crystal, space group, theory, g(EF) [per eV per atom]
NdIr2, Fd-3m, r²SCAN, 0.40
AgCu2IrCl8, P-1, r²SCAN+U, 0.52
tetragonal Y2Co3NiGe4, "P-4m2, no. 115", r²SCAN, 0.64
tetragonal CaLa4Mg5, "P4/mmm, no. 123", r²SCAN, 0.81
cubic Mg4Co7P6, "Im-3m, no. 229", r²SCAN, 0.32
La6Ge2Bi3Te, C2/m, r²SCAN+rVV10, 0.49
trigonal AgGa2Al, "P3m1, no. 156", r²SCAN, 0.37
orthorhombic YMgAl4, "Immm, no. 71", r²SCAN, 0.35
trigonal Cs3Hg2SnBr9, "P-3m1, no. 164", r²SCAN+rVV10, 0.066
La2IrAg, Pnma, r²SCAN, 0.76
monoclinic AgMnTe3, "C2/c, no. 15", r²SCAN+rVV10, 0.41
trigonal FrZn2F6, "P-31m, no. 162", r²SCAN, 0.48